SrYSi3 in #63 by r²SCAN => spectral reflectance R(λ) at 450 nm 44 %, spectral reflectance R(λ) at 550 nm 50 %, spectral reflectance R(λ) at 633 nm 54 %, spectral reflectance R(λ) at 650 nm 56 %
Nb2RhIr in #123 by r²SCAN => spectral reflectance R(λ) at 450 nm 64 %, spectral reflectance R(λ) at 550 nm 60 %, spectral reflectance R(λ) at 633 nm 56 %, spectral reflectance R(λ) at 650 nm 56 %
Sr3Cu4Ge4 in #71 by r²SCAN => spectral reflectance R(λ) at 450 nm 36 %, spectral reflectance R(λ) at 550 nm 46 %, spectral reflectance R(λ) at 633 nm 48 %, spectral reflectance R(λ) at 650 nm 49 %
VMnAl2 in #216 by r²SCAN => spectral reflectance R(λ) at 450 nm 43 %, spectral reflectance R(λ) at 550 nm 47 %, spectral reflectance R(λ) at 633 nm 55 %, spectral reflectance R(λ) at 650 nm 57 %
PdCu5Zn6 in Cmmm by r²SCAN => spectral reflectance R(λ) at 450 nm 41 %, spectral reflectance R(λ) at 550 nm 83 %, spectral reflectance R(λ) at 633 nm 93 %, spectral reflectance R(λ) at 650 nm 94 %
Ta3Mo13 in #38 by r²SCAN => spectral reflectance R(λ) at 450 nm 59 %, spectral reflectance R(λ) at 550 nm 58 %, spectral reflectance R(λ) at 633 nm 59 %, spectral reflectance R(λ) at 650 nm 60 %
SrTiNiP2 in #119 by r²SCAN => spectral reflectance R(λ) at 450 nm 37 %, spectral reflectance R(λ) at 550 nm 43 %, spectral reflectance R(λ) at 633 nm 38 %, spectral reflectance R(λ) at 650 nm 36 %
CuSBr in #164 by r2SCAN+rVV10 => spectral reflectance R(λ) at 450 nm 10 %, spectral reflectance R(λ) at 550 nm 5 %, spectral reflectance R(λ) at 633 nm 65 %, spectral reflectance R(λ) at 650 nm 72 %
MgCo2Al9 in #191 by r²SCAN => spectral reflectance R(λ) at 450 nm 62 %, spectral reflectance R(λ) at 550 nm 61 %, spectral reflectance R(λ) at 633 nm 53 %, spectral reflectance R(λ) at 650 nm 52 %
Sr2Pd3PtSb4 in #115 by r²SCAN => spectral reflectance R(λ) at 450 nm 32 %, spectral reflectance R(λ) at 550 nm 45 %, spectral reflectance R(λ) at 633 nm 58 %, spectral reflectance R(λ) at 650 nm 59 %
Pd3Sn2 in #72 by r²SCAN => spectral reflectance R(λ) at 450 nm 56 %, spectral reflectance R(λ) at 550 nm 58 %, spectral reflectance R(λ) at 633 nm 59 %, spectral reflectance R(λ) at 650 nm 61 %
La3Mg4Ge4 in #71 by r²SCAN => spectral reflectance R(λ) at 450 nm 49 %, spectral reflectance R(λ) at 550 nm 46 %, spectral reflectance R(λ) at 633 nm 42 %, spectral reflectance R(λ) at 650 nm 43 %
Sr2Ru3B5 in #5 by r²SCAN => spectral reflectance R(λ) at 450 nm 41 %, spectral reflectance R(λ) at 550 nm 42 %, spectral reflectance R(λ) at 633 nm 39 %, spectral reflectance R(λ) at 650 nm 40 %
Ti2Ir2Sn in #127 by r²SCAN => spectral reflectance R(λ) at 450 nm 58 %, spectral reflectance R(λ) at 550 nm 59 %, spectral reflectance R(λ) at 633 nm 54 %, spectral reflectance R(λ) at 650 nm 54 %
FeRuIrGe in F-43m by r²SCAN => spectral reflectance R(λ) at 450 nm 56 %, spectral reflectance R(λ) at 550 nm 54 %, spectral reflectance R(λ) at 633 nm 54 %, spectral reflectance R(λ) at 650 nm 54 %
Mg4NiCu in #124 by r²SCAN => spectral reflectance R(λ) at 450 nm 71 %, spectral reflectance R(λ) at 550 nm 70 %, spectral reflectance R(λ) at 633 nm 72 %, spectral reflectance R(λ) at 650 nm 72 %
Sc3NiGa3 in #12 by r²SCAN => spectral reflectance R(λ) at 450 nm 44 %, spectral reflectance R(λ) at 550 nm 50 %, spectral reflectance R(λ) at 633 nm 50 %, spectral reflectance R(λ) at 650 nm 51 %
Mg3Rh5Si2 in #127 by r²SCAN => spectral reflectance R(λ) at 450 nm 48 %, spectral reflectance R(λ) at 550 nm 54 %, spectral reflectance R(λ) at 633 nm 57 %, spectral reflectance R(λ) at 650 nm 58 %
MgRhSn4 in I4/mcm by r²SCAN => spectral reflectance R(λ) at 450 nm 60 %, spectral reflectance R(λ) at 550 nm 61 %, spectral reflectance R(λ) at 633 nm 64 %, spectral reflectance R(λ) at 650 nm 65 %
CuAgZn6 in P4/mmm by r²SCAN => spectral reflectance R(λ) at 450 nm 72 %, spectral reflectance R(λ) at 550 nm 71 %, spectral reflectance R(λ) at 633 nm 70 %, spectral reflectance R(λ) at 650 nm 70 %
ZrMn2C2 in #164 by r²SCAN => spectral reflectance R(λ) at 450 nm 47 %, spectral reflectance R(λ) at 550 nm 48 %, spectral reflectance R(λ) at 633 nm 52 %, spectral reflectance R(λ) at 650 nm 53 %
ScRhCu2 in #139 by r²SCAN => spectral reflectance R(λ) at 450 nm 49 %, spectral reflectance R(λ) at 550 nm 48 %, spectral reflectance R(λ) at 633 nm 48 %, spectral reflectance R(λ) at 650 nm 47 %
Ba2Mg6In in #12 by r²SCAN => spectral reflectance R(λ) at 450 nm 64 %, spectral reflectance R(λ) at 550 nm 65 %, spectral reflectance R(λ) at 633 nm 66 %, spectral reflectance R(λ) at 650 nm 66 %
Hf6ZnAs2 in #189 by r²SCAN => spectral reflectance R(λ) at 450 nm 48 %, spectral reflectance R(λ) at 550 nm 53 %, spectral reflectance R(λ) at 633 nm 57 %, spectral reflectance R(λ) at 650 nm 57 %
RhPtZnIn in #216 by r²SCAN => spectral reflectance R(λ) at 450 nm 41 %, spectral reflectance R(λ) at 550 nm 48 %, spectral reflectance R(λ) at 633 nm 52 %, spectral reflectance R(λ) at 650 nm 52 %
YNi2Si3 in I4/mmm by r²SCAN => spectral reflectance R(λ) at 450 nm 43 %, spectral reflectance R(λ) at 550 nm 40 %, spectral reflectance R(λ) at 633 nm 49 %, spectral reflectance R(λ) at 650 nm 50 %
Ca4Cu in #12 by r²SCAN => spectral reflectance R(λ) at 450 nm 60 %, spectral reflectance R(λ) at 550 nm 74 %, spectral reflectance R(λ) at 633 nm 78 %, spectral reflectance R(λ) at 650 nm 78 %
Mn3SnC in Pm-3m by r²SCAN => spectral reflectance R(λ) at 450 nm 47 %, spectral reflectance R(λ) at 550 nm 48 %, spectral reflectance R(λ) at 633 nm 49 %, spectral reflectance R(λ) at 650 nm 48 %
Y3Rh9Si2Bi3 in P-62m by r²SCAN => spectral reflectance R(λ) at 450 nm 48 %, spectral reflectance R(λ) at 550 nm 53 %, spectral reflectance R(λ) at 633 nm 56 %, spectral reflectance R(λ) at 650 nm 57 %
Sr3Ir2Zn4 in #12 by r²SCAN => spectral reflectance R(λ) at 450 nm 53 %, spectral reflectance R(λ) at 550 nm 53 %, spectral reflectance R(λ) at 633 nm 53 %, spectral reflectance R(λ) at 650 nm 54 %
YNbSi in I4/mmm by r²SCAN => spectral reflectance R(λ) at 450 nm 49 %, spectral reflectance R(λ) at 550 nm 50 %, spectral reflectance R(λ) at 633 nm 48 %, spectral reflectance R(λ) at 650 nm 48 %
Sr2Au15Sb2 in R-3m by r²SCAN => spectral reflectance R(λ) at 450 nm 54 %, spectral reflectance R(λ) at 550 nm 60 %, spectral reflectance R(λ) at 633 nm 65 %, spectral reflectance R(λ) at 650 nm 66 %